* SnCu3 in P63/mmc, No. 194, Zn incorporated on the Sn sublattice, 1 of 6 replaced: DFT (LDA) (remark: doubtful: it includes the strain energy of another functional's geometry) substitution energy -0.22 eV
* CoNiSi4 in R-3m, (11-20) surface, 7.5 Å film: DFT (PBE) density of states within about 0.2 eV of the Fermi level 0.384 states/eV per atom
* β-Ga2Se3 in Cc, (010) surface, 17.5 Å film: PET-OMat-S (machine-learned potential) surface energy 0.28 J/m²
* GeCrTe3, vanadium incorporated on the Cr sublattice in a sheet, 1 of 6 replaced: DFT (PBE) ionization potential 4.97 eV
* BaTiO3 in Amm2, neutral O interstitial, 30-atom cell, from the pure elements: MACE-MPA-0 (machine-learned potential) defect formation energy 1.45 eV
* ordered W0.375Mo0.625N in P-6m2, No. 187, S incorporated on the N sublattice (site 4 of 4), 4.17% S substitution: DFT (r2SCAN) lattice constant a 2.863 Å, lattice constant c 23.14 Å, mean distance from the doped site to its 6 nearest neighbours 2.320 Å, change in volume per atom 1.796 %
* Zn3As2P4 in P-43m, No. 215: DFT (r2SCAN) density 4.268 g/cm³, mean distance to the nearest neighbour 2.457 Å, lattice constant a 5.676 Å, mean distance from Zn to its 4 nearest neighbours 2.458 Å
* C11b WSi2 (001) surface, 15.6 Å thick: WC (remark: doubtful: it includes the strain energy of another functional's geometry) surface energy 2.71 J/m²
* TaTiSi4 (110) surface in F222, No. 22, 8.3 Å thick: DFT (r2SCAN) work function 4.23 eV
* rock-salt AgCl in Fm-3m, (110) surface, 15.4 Å film: HSE06@PBE ionization potential 6.64 eV [experimental value: AgCl (Fm-3m): ionisation energy 6 eV (photoemission threshold)]
* wurtzite CdS in P63mc: HSE06@PBE computed smallest direct gap 1.974 eV [experimental value: band gap 2.42 eV (bulk)]
* monoclinic CoGe in C2/m, (100) surface, 11.4 Å film: DFT (PBEsol) density of states within about 0.2 eV of the Fermi level 0.727 states/eV per atom